First-principles data

SrF₂, (111)-oriented slab, about 10 Å thick
functional: PBE
electron affinity χ: 1.4 eV